{"formula": "tetragonal BaCuAsF", "sg": "P4/nmm, No. 129", "xc": "r2SCAN", "volume-normalised absorption cross-section of a small spherical particle in water over 400–700 nm [μm²/μm³]": 7.0, "volume-normalised absorption cross-section of a small spherical particle in water over 700–1350 nm [μm²/μm³]": 18}
{"formula": "tetragonal Ti2MnCo", "sg": "P4/mmm, No. 123", "xc": "r2SCAN", "volume-normalised absorption cross-section of a small spherical particle in water over 400–700 nm [μm²/μm³]": 8.0, "volume-normalised absorption cross-section of a small spherical particle in water over 700–1350 nm [μm²/μm³]": 3.4}
{"formula": "cubic FeRhIrGa", "sg": "F-43m, No. 216", "xc": "r2SCAN", "volume-normalised absorption cross-section of a small spherical particle in water over 400–700 nm [μm²/μm³]": 9.4, "volume-normalised absorption cross-section of a small spherical particle in water over 700–1350 nm [μm²/μm³]": 4.6}
{"formula": "tetragonal Sc2RhIn", "sg": "P4/mmm, No. 123", "xc": "r2SCAN", "volume-normalised absorption cross-section of a small spherical particle in water over 400–700 nm [μm²/μm³]": 17, "volume-normalised absorption cross-section of a small spherical particle in water over 700–1350 nm [μm²/μm³]": 5.9}
{"formula": "orthorhombic Ba3Mg3Ag8", "sg": "Immm, No. 71", "xc": "r2SCAN", "volume-normalised absorption cross-section of a small spherical particle in water over 400–700 nm [μm²/μm³]": 30, "volume-normalised absorption cross-section of a small spherical particle in water over 700–1350 nm [μm²/μm³]": 4.7}
{"formula": "monoclinic Mg8RhZn2", "sg": "C2/m, No. 12", "xc": "r2SCAN", "volume-normalised absorption cross-section of a small spherical particle in water over 400–700 nm [μm²/μm³]": 12, "volume-normalised absorption cross-section of a small spherical particle in water over 700–1350 nm [μm²/μm³]": 3.7}
{"formula": "monoclinic TiPt3Ga", "sg": "C2/c, No. 15", "xc": "r2SCAN", "volume-normalised absorption cross-section of a small spherical particle in water over 400–700 nm [μm²/μm³]": 11, "volume-normalised absorption cross-section of a small spherical particle in water over 700–1350 nm [μm²/μm³]": 4.0}
{"formula": "rhombohedral LaAuSbS", "sg": "R-3m, No. 166", "xc": "r2SCAN+rVV10", "volume-normalised absorption cross-section of a small spherical particle in water over 400–700 nm [μm²/μm³]": 12, "volume-normalised absorption cross-section of a small spherical particle in water over 700–1350 nm [μm²/μm³]": 7.3}
{"formula": "orthorhombic Y2Cu5Zn5", "sg": "Pmmm, No. 47", "xc": "r2SCAN", "volume-normalised absorption cross-section of a small spherical particle in water over 400–700 nm [μm²/μm³]": 30, "volume-normalised absorption cross-section of a small spherical particle in water over 700–1350 nm [μm²/μm³]": 3.1}
{"formula": "monoclinic BaCaSb4", "sg": "Pm, No. 6", "xc": "r2SCAN+rVV10", "volume-normalised absorption cross-section of a small spherical particle in water over 400–700 nm [μm²/μm³]": 11, "volume-normalised absorption cross-section of a small spherical particle in water over 700–1350 nm [μm²/μm³]": 3.2}
{"formula": "Ti2PtAs2", "sg": "P63/mmc", "xc": "r2SCAN", "volume-normalised absorption cross-section of a small spherical particle in water over 400–700 nm [μm²/μm³]": 16, "volume-normalised absorption cross-section of a small spherical particle in water over 700–1350 nm [μm²/μm³]": 5.6}
{"formula": "tetragonal Ba2Pt3CuSn4", "sg": "P-4m2, No. 115", "xc": "r2SCAN", "volume-normalised absorption cross-section of a small spherical particle in water over 400–700 nm [μm²/μm³]": 28, "volume-normalised absorption cross-section of a small spherical particle in water over 700–1350 nm [μm²/μm³]": 6.1}
{"formula": "monoclinic NiAuSn4", "sg": "P2_1/c, No. 14", "xc": "r2SCAN", "volume-normalised absorption cross-section of a small spherical particle in water over 400–700 nm [μm²/μm³]": 10, "volume-normalised absorption cross-section of a small spherical particle in water over 700–1350 nm [μm²/μm³]": 2.9}
{"formula": "tetragonal Zr2MnFe", "sg": "P4/mmm, No. 123", "xc": "r2SCAN", "volume-normalised absorption cross-section of a small spherical particle in water over 400–700 nm [μm²/μm³]": 16, "volume-normalised absorption cross-section of a small spherical particle in water over 700–1350 nm [μm²/μm³]": 8.0}
{"formula": "tetragonal V5Cr4Co", "sg": "P4/mmm, No. 123", "xc": "r2SCAN", "volume-normalised absorption cross-section of a small spherical particle in water over 400–700 nm [μm²/μm³]": 7.1, "volume-normalised absorption cross-section of a small spherical particle in water over 700–1350 nm [μm²/μm³]": 4.8}
{"formula": "La3Ag4Si4", "sg": "Immm", "xc": "r2SCAN", "volume-normalised absorption cross-section of a small spherical particle in water over 400–700 nm [μm²/μm³]": 16, "volume-normalised absorption cross-section of a small spherical particle in water over 700–1350 nm [μm²/μm³]": 7.2}
{"formula": "cubic YMgCo4", "sg": "F-43m, No. 216", "xc": "r2SCAN", "volume-normalised absorption cross-section of a small spherical particle in water over 400–700 nm [μm²/μm³]": 19, "volume-normalised absorption cross-section of a small spherical particle in water over 700–1350 nm [μm²/μm³]": 3.9}
{"formula": "monoclinic Ca2Au7Ge2", "sg": "C2/m, No. 12", "xc": "r2SCAN", "volume-normalised absorption cross-section of a small spherical particle in water over 400–700 nm [μm²/μm³]": 22, "volume-normalised absorption cross-section of a small spherical particle in water over 700–1350 nm [μm²/μm³]": 4.0}
{"formula": "trigonal SrCaAu2Bi2", "sg": "P-3m1, No. 164", "xc": "r2SCAN+rVV10", "volume-normalised absorption cross-section of a small spherical particle in water over 400–700 nm [μm²/μm³]": 14, "volume-normalised absorption cross-section of a small spherical particle in water over 700–1350 nm [μm²/μm³]": 2.2}
{"formula": "cubic CeAu2Cd", "sg": "Fm-3m, No. 225", "xc": "r2SCAN", "volume-normalised absorption cross-section of a small spherical particle in water over 400–700 nm [μm²/μm³]": 26, "volume-normalised absorption cross-section of a small spherical particle in water over 700–1350 nm [μm²/μm³]": 5.3}
{"formula": "monoclinic MgAg2Ga2", "sg": "C2/m, No. 12", "xc": "r2SCAN", "volume-normalised absorption cross-section of a small spherical particle in water over 400–700 nm [μm²/μm³]": 10, "volume-normalised absorption cross-section of a small spherical particle in water over 700–1350 nm [μm²/μm³]": 2.4}
{"formula": "SrY2AgAu2In3", "sg": "Amm2", "xc": "r2SCAN", "volume-normalised absorption cross-section of a small spherical particle in water over 400–700 nm [μm²/μm³]": 17, "volume-normalised absorption cross-section of a small spherical particle in water over 700–1350 nm [μm²/μm³]": 4.0}
{"formula": "Ca2Mg2In2N", "sg": "I41/amd", "xc": "r2SCAN", "volume-normalised absorption cross-section of a small spherical particle in water over 400–700 nm [μm²/μm³]": 14, "volume-normalised absorption cross-section of a small spherical particle in water over 700–1350 nm [μm²/μm³]": 3.5}
{"formula": "FeCoNiZn", "sg": "F-43m", "xc": "r2SCAN", "volume-normalised absorption cross-section of a small spherical particle in water over 400–700 nm [μm²/μm³]": 13, "volume-normalised absorption cross-section of a small spherical particle in water over 700–1350 nm [μm²/μm³]": 5.7}
{"formula": "Ca2RhGa6", "sg": "C2/m", "xc": "r2SCAN", "volume-normalised absorption cross-section of a small spherical particle in water over 400–700 nm [μm²/μm³]": 13, "volume-normalised absorption cross-section of a small spherical particle in water over 700–1350 nm [μm²/μm³]": 3.8}
{"formula": "rhombohedral Ca4Ag3In", "sg": "R-3m, No. 166", "xc": "r2SCAN", "volume-normalised absorption cross-section of a small spherical particle in water over 400–700 nm [μm²/μm³]": 39, "volume-normalised absorption cross-section of a small spherical particle in water over 700–1350 nm [μm²/μm³]": 3.7}
{"formula": "rhombohedral Ba3SrPd8", "sg": "R3m, No. 160", "xc": "r2SCAN", "volume-normalised absorption cross-section of a small spherical particle in water over 400–700 nm [μm²/μm³]": 15, "volume-normalised absorption cross-section of a small spherical particle in water over 700–1350 nm [μm²/μm³]": 3.7}
{"formula": "tetragonal SrAu2InGa", "sg": "P4/nmm, No. 129", "xc": "r2SCAN", "volume-normalised absorption cross-section of a small spherical particle in water over 400–700 nm [μm²/μm³]": 26, "volume-normalised absorption cross-section of a small spherical particle in water over 700–1350 nm [μm²/μm³]": 3.8}
{"formula": "Sc3Au2In3", "sg": "P-62m", "xc": "r2SCAN", "volume-normalised absorption cross-section of a small spherical particle in water over 400–700 nm [μm²/μm³]": 17, "volume-normalised absorption cross-section of a small spherical particle in water over 700–1350 nm [μm²/μm³]": 4.7}
{"formula": "monoclinic Pd5P", "sg": "C2/m, No. 12", "xc": "r2SCAN", "volume-normalised absorption cross-section of a small spherical particle in water over 400–700 nm [μm²/μm³]": 20, "volume-normalised absorption cross-section of a small spherical particle in water over 700–1350 nm [μm²/μm³]": 4.9}
{"formula": "tetragonal YRhIrGa2", "sg": "I-4m2, No. 119", "xc": "r2SCAN", "volume-normalised absorption cross-section of a small spherical particle in water over 400–700 nm [μm²/μm³]": 20, "volume-normalised absorption cross-section of a small spherical particle in water over 700–1350 nm [μm²/μm³]": 6.3}
{"formula": "cubic Mn", "sg": "I-43m, No. 217", "xc": "r2SCAN", "volume-normalised absorption cross-section of a small spherical particle in water over 400–700 nm [μm²/μm³]": 15, "volume-normalised absorption cross-section of a small spherical particle in water over 700–1350 nm [μm²/μm³]": 4.6}